Computed values

Cu3AuInSb (R3m) by r²SCAN (remark: doubtful: the cell and its end members may not have kept one structure) => energy of mixing from Cu4InSb and Au4InSb in the F-43m structure -16.08 meV/atom
Zr-Ta-Co-Ni compound ZrTa<sub>7</sub>Co<sub>2</sub>Ni<sub>2</sub> (Cmm2, No. 35) by SOGGA11 => density of states within about 0.4 eV of the Fermi level 0.936 states/eV per atom
CrSb<sub>3</sub>SeS<sub>7</sub> (R3m, No. 160) by rev-vdW-DF2 => density of states within about 0.4 eV of the Fermi level 0.308 states/eV per atom, spin polarisation near the Fermi level -7.58 %, largest spin moment on one atom 2.097 μB, energy of mixing from CrSb3S8 and CrSb3Se8 in the R-3m structure 1.299 meV/atom
europium tantalum oxide (EuTa<sub>2</sub>O<sub>6</sub>) (P4/mmm, No. 123), neutral Li<sub>i</sub> center, relative to the pure elements, supercell of 36 atoms by MACE-MPA-0 (machine-learned potential) => formation energy -0.69 eV
Ca-Y-Rh-Ga compound CaYRhGa (Amm2, No. 38) by PBEsol => formation energy -0.60 eV per atom
tantalum tungsten carbide (Ta<sub>6</sub>WC<sub>7</sub>) (C2/m, No. 12) by SevenNet-0 (machine-learned potential) => bulk modulus 321 GPa
ordered ScAs<sub>0.25</sub>Sb<sub>0.75</sub> (Cmmm, No. 65), Se<sub>Sb</sub> center (site 2 of 2), sublattice concentration 1/12 by r²SCAN => substitution energy -1.71 eV
alpha-B, Be<sub>B</sub> center (6-fold site), 2.08% Be-doped by vdW-DF-cx (remark: doubtful: the moment doesn't fit the electron count, so bands are partly filled on this k-mesh) => computed widest gap near the Fermi level 1.112 eV, computed gap between filled and empty levels 0.000 eV [observed: undoped B (β-rhombohedral, R-3m): band gap 1.5 eV (approximate)]
(001)-oriented Ba<sub>2</sub>PN<sub>3</sub> surface (P-1, No. 2), film thickness 6.3 Å by MACE-MPA-0+D3(BJ) (machine-learned potential) => surface energy 0.78 J/m²
Ir-Rh-Co compound Ir<sub>5</sub>Rh<sub>2</sub>Co<sub>7</sub> (P3m1, No. 156), Pt<sub>Co</sub> center (site 6 of 7), 4.76% Pt-doped by PBEsol => density of states within about 0.4 eV of the Fermi level 1.217 states/eV per atom, spin polarisation near the Fermi level -7.44 %, net spin moment of the cell 37.78 μB, largest spin moment on one atom 1.805 μB
ordered TaW<sub>0.5</sub>Mo<sub>0.5</sub>Se<sub>4</sub> (P-6m2, No. 187), Cl<sub>Se</sub> center (site 2 of 4), sublattice concentration 1/32 by rVV10 => substitution energy 0.28 eV
yttrium copper selenide (YCuSe<sub>2</sub>) (P3m1, No. 156), neutral H<sub>i</sub> center, 36-atom supercell by DD-RSH-CAM (remark: doubtful) => computed widest gap near the Fermi level 1.604 eV, computed gap between filled and empty levels 1.604 eV